Formula	Space group	System	Theory	Remark	Result
polar orthorhombic (Pca21) HfO2 with Ti on 6.25% of the cation sites	-	clamped to the polar phase's (001) plane at +1% biaxial strain, in its own lowest orientation, one quasi-random Hf30Ti2O64 cell	DFT-LDA	not checked against measurements	relative energy (polar Pca2_1 film = 0) -4.6 meV per formula unit
amorphous In-Ga oxide (In:Ga = 1:1)	-	In atom (bonded to 5 O; 3.84 Å from the defect) at interstitial H (charge -1; as a hydroxyl; nearest metals Ga at 2.4 Å, Ga at 2.6 Å, Ga at 2.6 Å, In at 2.7 Å and In at 3.4 Å)	r2SCAN meta-GGA	such values missed their lab check, which had only other elements; a learned potential made the glass; metals trap two of the electrons, and in HSE06 such forms are almost never as stable as charge +1; the sign means little, as η is near 1	¹¹⁵In quadrupolar coupling constant C_Q -287 MHz; EFG asymmetry parameter η 0.96
α-cristobalite SiO2(101) with 4.9 single silanols per nm²	-	band of the Si-O stretch of OH bonded to Si (mixed with the motion of the slab's own bonds; one mode per cell) at the reacting site before the step O-HfCl3* + MeOH → O-HfCl2(OMe)* + HCl (earlier: HfCl4 binds at O-H and loses Cl as HCl), 1.6 nm² cell	DFT (PBEsol)	not checked against measurements	IR intensity per cell with the field normal to the surface 2.5 km/mol
H-free amorphous silicon oxycarbide with 9 at.% C (Si42C10O64 model)	-	reaction Si-O + CH3OH → Si-OCH3 + H-O of one molecule with one Si-O bond, at one 1.67 Å bond picked for a low transition state, with the attacked Si bonded to 4 O, and the leaving O to 2 Si at an angle of 133° to the bond	PBE0-D3(BJ) on r2SCAN+rVV10 geometries	barely checked against measurements; the glass is a bond-switching model; other bonds change too; probably about 0.2 eV too low, to judge by coupled cluster on molecules; includes the molecule's move from another atom, where it may react more easily	barrier to reaction from the molecule's energetically most favourable state beside the bond 0.48 eV
amorphous In-Ga-Zn oxide (In:Ga:Zn = 3:2:1)	-	In atom (with a share of the trapped electrons; neighbours O at 2.18, 2.21, 2.23 and 2.32 Å; nearest metal In at 3.19 Å; 1.69 Å from the defect) at an O vacancy (charge 0; the missing O was bonded to 3 In; nearest metals In at 1.7 Å, In at 2.0 Å, In at 2.3 Å, Ga at 3.0 Å and Ga at 3.5 Å)	LAK on r2SCAN geometries	such values missed their lab check, which had only other elements; a learned potential made the glass	¹¹⁵In quadrupolar coupling constant C_Q -116 MHz; EFG asymmetry parameter η 0.45
Si2Cl6* → SiCl2SiCl3* + Cl* on the Ni-terminated (100) surface of δ-Ni2Si (b < a < c setting) with 1.9 PF3/nm² preadsorbed	-	1.05 nm² cell	rev-vdW-DF2	-	Cl-Si bond length in the transition state (breaking bond) 2.12 Å; imaginary frequency of the transition state (magnitude, rigid slab) 103 cm⁻¹; Bader charge on the adsorbate in the transition state (net) -0.06 e; zero-point energy correction to the forward activation energy -0.01 eV
reaction MoCp(CO)2(NO)* → MoCp(CO)2* + NO* on Mo(321) precovered with 6.6 CO per nm²	-	1.67 nm² cell	harmonic transition-state theory on rev-vdW-DF2	this method missed its lab check on clean surfaces' barriers; the saddle has no imaginary mode on a rigid slab; the layer rearranges into a higher form than its reference, and a lower one may exist; may be too fast, as any rise to the separated fragments isn't counted	log10 of the forward rate coefficient in s⁻¹ at 200 °C 4.0; log10 of the forward rate coefficient in s⁻¹ at 300 °C 5.5; log10 of the forward rate coefficient in s⁻¹ at 400 °C 6.7; log10 of the reactive sticking probability at 300 °C, assuming no blocking by the layer 0.0
β-silicon nitride	-	Hf–C defect pair (Hf_{Si}–C_{Si}), charge -1, spin 1/2, about Cs symmetry, nucleus: Si with 4 N at 1.73 to 1.78 Å, 2.89 Å from the atom with the most spin, mean of 2 alike	DD-PBE0 on HSE06 geometries	the isotropic part lacks core polarization	Fermi-contact hyperfine coupling a for silicon-29 -42.7 MHz; ²⁹Si anisotropic HFCC A_aniso (A∥ = A_iso + 2A_aniso) -3.20 MHz
gas-phase reaction Ir(OH)3F3 + H2O → Ir(OH)4F2 + HF	-	-	ωB97X-D3(BJ)	-	ΔS‡ at 298 K and 1 bar, quartet path, relative to separated reactants -137.1 J/(mol K); zero-point term in ΔH‡ for the quartet pathway, referenced to separated reactants 2.6 kJ/mol
interfacial Ir in the Cu(111)/N-TiN(111) coincidence interface (N-terminated TiN)	-	one solute atom per 0.66 nm², matched at 4:3 surface cells, rotated by 30°, TiN strained by -2.4% and -2.4%	r2SCAN meta-GGA	not checked against measurements; an idealized interface, with no sites tried inside the TiN	solute free-surface segregation energy, Cu fracture surface vs bulk Cu substitutional site (negative if favourable) 0.16 eV
H3PO4-mediated hydrolytic Ge–Ge scission of Ge(GeH3)2(OH)-GeH3, a cluster model for germanium, in water	-	3 further explicit waters, etchant at 1 mol/L, direct path with no adduct	ωB97M-V/C-PCM//B3LYP-D4	this method missed its lab check	ΔG(separated reactants → reactant complex) at 25 °C 38.6 kJ/mol; G(TS1) − G(separated reactants), Ge-O forms, Ge-Ge breaks, 2 H transfers, 25 °C 151.6 kJ/mol; Gibbs free energy change from the separated reactants to the bond-cleaved intermediate bearing a new group on the central atom at 25 °C 163.1 kJ/mol; product-complex free energy at 25 °C, referenced to the free reactants 33.4 kJ/mol
zinc oxide	-	Zn-site Pt (Pt_{Zn}), charge -1, spin 1/2, about Cs symmetry, nucleus: O with 3 Zn at 1.90 to 2.01 Å and 1 Pt at 2.04 Å, 2.04 Å from the atom with the most spin, mean of 2 alike	r2SCAN on HSE06 geometries	in a test radical the isotropic part was over 25% off the all-electron value	isotropic ¹⁷O hyperfine constant A_iso -9.19 MHz; ¹⁷O dipolar hyperfine coupling T (A∥ = a_iso + 2T) -6.77 MHz
orthorhombic (Pca2_1) ZrO2(111) ferroelectric capacitor with Ru(0001) electrodes at zero bias	-	6 cation planes thick, hcp Ru strained to fit the film, abrupt single-domain model, polarization counted from cubic fluorite, polarized from bottom to top, with one O vacancy just under cation plane 3 from the bottom (by its place in the cubic fluorite), on a site that is fourfold in the bulk, one per 46 Å², neutral cell, planes counted from the interface that the polarization points away from	r2SCAN+rVV10	not checked against measurements	band shift ΔE in cation layer 1 (defective minus pristine, Fermi levels aligned) -0.04 eV; band shift ΔE in cation layer 2 (defective minus pristine, Fermi levels aligned) -0.06 eV; band shift ΔE in cation layer 3 (defective minus pristine, Fermi levels aligned) 0.06 eV; band shift ΔE in cation layer 4 (defective minus pristine, Fermi levels aligned) -0.11 eV; band shift ΔE in cation layer 5 (defective minus pristine, Fermi levels aligned) -0.06 eV; band shift ΔE in cation layer 6 (defective minus pristine, Fermi levels aligned) -0.01 eV
AlOF (amorphous)	-	ligand transfer F* + GeCl4 → Cl* + GeFCl3, which hands Cl to a top Al atom (originally bonded to 4 F and 2 O), 1.39 nm² cell	r2SCAN+rVV10	one site of one small amorphous model; the starting site has a lower form	chlorine-aluminum distance in the transition-state geometry, for the bond that forms 2.78 Å; germanium-fluorine distance in the transition-state geometry, for the bond that forms 1.91 Å; Ge-Cl separation at the saddle point (bond broken in the reaction) 2.52 Å; F-Al separation at the saddle point (bond broken in the reaction) 3.62 Å; lower bound on the imaginary frequency of the first-order saddle point 60 cm⁻¹
hydroxylated monoclinic ZrO2(-111), with 4.5 bridging OH per nm²	-	C atom (bonded to 2 H, N and C; one of 3 alike) of intact adsorbed NEt3, coverage 0.75 per nm²	PBEsol ΔSCF on r2SCAN+rVV10 geometries	its lab check passed, but had no case like this	C 1s core ionization energy (relative to the vacuum level of the surface with no adsorbate, calibrated using one experimental peak) 290.37 eV
tetragonal BaTiO3	P4mm	Ir on Ba's site	r2SCAN meta-GGA	the perfect host is probably unstable at 0 K; the spin is unsure	unpaired electron number in the q = -1 state 0.0; Ir site-projected magnetic moment inside the PAW augmentation sphere, defect charge +4 0.44 μ_B; Ir site-projected magnetic moment inside the PAW augmentation sphere, defect charge +2 0.66 μ_B; Ir site-projected magnetic moment inside the PAW augmentation sphere, defect charge 0 0.77 μ_B
N transport along the coincidence interface of Rh(111) with β-Si3N4(0001)	-	matched at 25:3 surface cells, rotated by 30°, Si3N4 strained by 2% and 2%	RPBE	the same calculation in r2SCAN missed its lab check; an idealized interface	Q = E_f + Em along [-101] (E_f = 0 if no defect must form) 1.39 eV; Q = E_f + Em along [1-21] (E_f = 0 if no defect must form) 1.39 eV; activation energy in the easiest direction minus the bulk value 0.26 eV; ΔQ + E_seg for the direction of lowest activation energy, with ΔQ = Qgb − Q_bulk -1.02 eV
surface reaction AlH(CH3)Cl_ads → AlHCl_ads + CH3_ads at the Al/Ru-terminated (110) surface of RuAl	-	-	harmonic transition-state theory on RPBE//rev-vdW-DF2	only an estimate, as no saddle converged	log10 of the forward rate coefficient in s⁻¹ at 200 °C 9.3; log10 of the forward rate coefficient in s⁻¹ at 300 °C 9.7; log10 of the forward rate coefficient in s⁻¹ at 400 °C 10.1; base-10 logarithm of the per-site reverse rate constant in s⁻¹ at 300 °C and unit coverages 9.9; log10 of the probability of reaction per surface impingement from the gas at 300 °C 0.0
polar orthorhombic hafnium oxide	Pca21	Mg–F defect pair (Mg_{Hf}–F_{O}), charge 0, spin 1/2, on the O site with 3 Hf at a mean 2.10 Å, about C1 symmetry, nucleus: O with 2 Hf at 2.00 to 2.09 Å and 1 Mg at 2.16 Å, 2.62 Å from the atom with the most spin	r2SCAN on HSE06 geometries	this charge is never the stable one; the electron may be partly the host's own; in a test radical the isotropic part was over 25% off the all-electron value	isotropic ¹⁷O hyperfine constant A_iso -14.4 MHz; ¹⁷O dipolar hyperfine coupling T (A∥ = a_iso + 2T) -13.0 MHz
pristine (110) surface of rutile SnO2	-	ordered monolayer of the carboxylic acid C13H23F3O2 (R-COOH → RCOO* + H*, R = 12,12,12-trifluorododecyl, H* on a surface anion), 3.11 molecules per nm², 2 per cell	rev-vdW-DF2	this kind of calculation missed its lab check; sensitive to the slab's thickness	d_SAM (top uncoated-surface atom to top adsorbate atom, excl. H) 11.7 Å
amorphous indium-gallium oxide (3:1 In:Ga)	-	Ga atom (bonded to 4 O; 3.02 Å from the defect) at an O vacancy holding two H (charge 0; as two H on metals; the missing O was bonded to 2 In and 2 Ga; nearest metals Ga at 1.8 Å, In at 2.3 Å, Ga at 2.5 Å, In at 2.6 Å and Ga at 3.5 Å)	HSE06 on r2SCAN geometries	such values missed their lab check; a learned potential made the glass	nuclear quadrupole coupling constant C_Q of ⁷¹Ga -13.4 MHz
surface reaction WF6* + H* ⟶ WF5* + HF* on the W(110) slab	-	-	r2SCAN+rVV10//rev-vdW-DF2	the same calculation in rev-vdW-DF2 missed its lab check; an adsorbed state has a lower form, perhaps behind a barrier; only an estimate, as no saddle converged; further bonds break past the saddle	activation energy Ea (reference: reactants adsorbed separately) 0.83 eV
octafluorocyclobutane adsorbed on bare Ni(111)	-	coverage 1.20 per nm², intact	r2SCAN+rVV10	-	min. nonbonded d(F···Ni), F in adsorbate, Ni in surface 3.00 Å
silicon	-	O–Te defect pair (O_{i}–Te_{Si}), net spin 1 μB at charge +1 and 0 μB at charge 0	r2SCAN meta-GGA	depends on the cell's size; such energies were too low in their lab check	vertical photoluminescence energy for electron capture at charge +1 0.07 eV; vertical photoionization energy for electron emission from charge state 0 0.09 eV; vertical emission energy for radiative capture of a hole by the defect in charge state 0 0.68 eV; vertical valence-band-to-defect transition energy, initial charge +1 0.70 eV
dissociation of adsorbed WOCl4 into adsorbed WOCl3 and Cl on H-covered, Si-terminated tetragonal WSi2(112) (7.2 H nm⁻²)	-	1.24 nm² cell	harmonic transition-state theory on optB88-vdW//rev-vdW-DF2	the same calculation in rev-vdW-DF2 missed its lab check on clean surfaces' barriers; the layer rearranges into a higher form than its reference, and a lower one may exist; DFT didn't follow the whole path; may be too fast, as any rise to the separated fragments isn't counted	log10 of the forward rate coefficient in s⁻¹ at 200 °C 4.8; log10 of the forward rate coefficient in s⁻¹ at 300 °C 6.3; log10 of the forward rate coefficient in s⁻¹ at 400 °C 7.3
hydroxylated anatase TiO2(001) with 4.7 terminal OH/nm²	-	reaction O-H* + TiCp(NMe2)3 → O-Ti(NMe2)3* + CpH (first ligand exchange), 1.28 nm² cell	r2SCAN+rVV10	-	Bader charge of the reacting H atom at the transition state 0.43 e; Bader charge of the reacting Ti atom at the transition state 2.05 e
transition state for aqueous cleavage of the Mo-O bond in the MoO2(OH)-OMoO2OH cluster model of MoO3 by OH⁻	-	6 further explicit waters, etchant at 1 mol/L, hydrolysis; at this point: Mo-O breaks	B3LYP-D4/C-PCM	-	Mo-O bond distance (bond to the leaving group) 2.834 Å; unsigned wavenumber of the imaginary mode 43 cm⁻¹
beta-gallium oxide	C2/m	Ga-site Pd (Pd_{Ga}), on the Ga site with 6 O neighbours at a mean 2.00 Å, net spin 1 μB at charge 0 and 2 μB at charge -1	HSE06 hybrid DFT	-	configuration coordinate displacement ΔQ for the 0/-1 transition 2.01 amu^½ Å; peak atomic displacement for the 0/-1 charge-state pair 0.19 Å
ordered Hf0.5Zr0.5O2	Pc	Ta–Al defect pair (Ta_{Hf}–Al_{Hf}), polar orthorhombic phase, Hf and Zr in alternate (001) planes, charge -1, spin 1/2, about C1 symmetry, nucleus: Zr with 7 O at 2.08 to 2.29 Å, 3.39 Å from the atom with the most spin	DD-PBE0 on HSE06 geometries	-	N↑ − N↓ in the atom's Voronoi cell 0.011 electrons
Si0.5Ge0.5(100)-(2×1), with one Cl on each dimer atom	-	N atom (bonded to 2 C, and to Ge of the surface) of intact adsorbed pyridine, coverage 0.82 per nm²	r2SCAN+rVV10	one random arrangement of the alloy; a bond of the surface opens	smallest bonded N–C distance 1.34 Å; maximum bond distance r_max(N–C) 1.35 Å; interatomic distance of the N-Ge bond (adsorbate to substrate) 2.00 Å; vertical distance above the highest heavy atom of the adsorbate-free surface -0.2 Å
amorphous ZrO2 on amorphous SiO2	-	O atom (bonded to 1 Si at 1.64 Å and 2 Zr at 2.13 to 2.23 Å; 4.9 Å from the defect's centre; 0.1 Å into the amorphous ZrO2 from the interface) at an O vacancy (charge +1; spin moment 1 μB; 2.8 Å into the amorphous ZrO2 from the interface) in a stack	HSE06 hybrid DFT	one small model of the interface; includes a wider rearrangement of the stack; atoms move off their sites	net charge on O from ground-state IAO population analysis -0.86 e
Nb in place of one Ti atom 4.0 Å below the Al-terminated Al3Ti(110) surface	-	-	rev-vdW-DF2	-	h_Nb above the clean-surface top atomic plane -4.03 Å; off-site displacement of Nb 0.00 Å; r(Nb–nearest Al) 2.71 Å; partial charge on Nb from Bader analysis -0.40 e; greatest distance moved by a host atom 0.01 Å